DFT results

Nb3Rh2B4 [Immm], (010) surface
functional: RPBE
remark: on (010), C next to Rh, O to Nb and Rh
dissociative adsorption barrier of gas-phase CO2 (RPBE): 0.45 eV
RPBE transition-state energy for CO2 dissociation: 0.45 eV

(010)-oriented Zn2Ni13V3 surface [#65]
functional: RPBE
remark: on (010), C next to Ni, O to Ni and Zn
dissociative adsorption barrier of gas-phase CO2 (RPBE): 1.04 eV
RPBE transition-state energy for CO2 dissociation: 1.04 eV
E_ads(dissociated CO2, adjacent fragments, RPBE): 0.22 eV

Pd3Pt3Sn2Si [P-62m], (11-21) surface
functional: RPBE
remark: on the PtSi side of (11−21), nearest to Pt and Si
dissociative adsorption barrier of gas-phase CO2 (RPBE): 0.78 eV
E_ads(dissociated CO2, adjacent fragments, RPBE): 0.36 eV

(210)-oriented Al2In2PtPd7 surface [#6]
functional: RPBE
remark: on the Pd2PtInAl side of (210), C next to Pt, O to Al and Pd
dissociative adsorption barrier of gas-phase CO2 (RPBE): 0.50 eV
RPBE transition-state energy for CO2 dissociation: 0.50 eV

(001)-oriented Ga2Zn10Ni8MgGe3 surface [#8]
functional: RPBE
remark: on the MgNi2 side of (001), C next to Ni, O to Mg and Ni
dissociative adsorption barrier of gas-phase CO2 (RPBE): 0.69 eV

(110)-oriented chalcopyrite SnMgSb2 surface
functional: RPBE
remark: on (110), C next to Sb, O to Mg
dissociative adsorption barrier of gas-phase CO2 (RPBE): 1.06 eV
dissociation barrier of adsorbed CO2 (RPBE): 1.15 eV
RPBE transition-state energy for CO2 dissociation: 1.06 eV

D023 MnPd3 [I4/mmm], (114) surface
functional: RPBE
remark: on (114), C next to Pd, O to Mn
dissociative adsorption barrier of gas-phase CO2 (RPBE): 1.33 eV
RPBE transition-state energy for CO2 dissociation: 1.33 eV

(010)-oriented Cu2Ni9V3 surface [#65]
functional: RPBE
remark: on (010), next to Cu and Ni
dissociative adsorption barrier of gas-phase CO2 (RPBE): 1.17 eV
RPBE transition-state energy for CO2 dissociation: 1.17 eV